LDA (VWN) gives a two-dimensional structure of rhombohedral Ce₂TeI₂ in R-3m (layer count 1) a net moment of 0.45 μB/atom.
DFT-PBEsol predicts that trigonal AgIn(11-20) surface in P3m1 (6.2 Å thick) has a work function of 4.29 eV.
DFT-PBE gives a neutral vacant As site (Va_As) in tetragonal LiBeAs in P4/nmm (48 atoms/cell) (remark: doubtful) a net spin moment of the cell of 0.111 μB and a largest spin moment on one atom of 0.004 μB.
MACE-MPA-0 (machine-learned potential) gives a neutral In vacancy in InGa2AlO6 in R3 (40-atom cell, from the pure elements) a defect formation energy of 7.38 eV.
PBE+D3(BJ) predicts that As substituting for Se (As_Se) in trigonal InGa₃SeS₃ in P3m1 (substitution level 1/4) has a substitution energy of 1.70 eV.
DFT-PBE gives tetragonal Ga₅PAs₄ in I-4 a lattice constant a of 9.005 Å and a lattice constant c of 5.698 Å.
DFT-PBE predicts that orthorhombic gadolinium scandate(100) surface (8.7 Å thick) has an electron affinity of 2.86 eV.
DFT-PBEsol gives a neutral vacant In site (Va_In) (site 4 of 5) in monoclinic In₅P₃Sb₂ in Cm (30-atom simulation cell, with respect to the elemental phases) (remark: doubtful) a defect formation energy of 2.41 eV.
DFT-PBEsol predicts that Ag substituting for Hf (Ag_Hf) in cubic TiHfO₄ in F-43m (substitution level 1/4) has a substitution energy of 13.58 eV.
DFT-r2SCAN gives monoclinic HfZrCl₈ in P2 a theoretical band gap of 4.04 eV.
DFT-r2SCAN gives a two-dimensional structure of ZrTiHf₄S₁₂ (remark: doubtful: it includes the strain energy of another functional's geometry) an energy of mixing from ZrHf2S6 and TiHf2S6 as such sheets of 2.272 meV/atom.
DFT-PBE gives orthorhombic Hf₄CN(010) surface in Cmmm (11.3 Å thick) (remark: doubtful: it includes the strain energy of another functional's geometry) a surface energy of 2.17 J/m2.
GFN1-xTB (tight binding) predicts that monoclinic Ge₆Si₁₇P in Cm has a theoretical gap between filled and empty levels of 0.000 eV.
DFT-PBEsol predicts that W substituting for In in corundum-type In2O3 in R-3c (1 in 12) has a lattice constant a of 5.550 Å, a mean distance from the doped site to its 6 nearest neighbours of 1.975 Å and a change in volume per atom of 2.231 %.
DFT-PBE gives hexagonal TaNbN₂(11-20) surface in P-6m2 (5.9 Å thick) a work function of 4.20 eV.
rev-vdW-DF2 predicts that a neutral vacant W site (Va_W) (site 1 of 2) in trigonal NbW₂MoS₈ in P3m1 (36-atom simulation cell, with respect to the elemental phases) (remark: doubtful: it includes the strain energy of another functional's geometry) has a defect formation energy of 5.86 eV.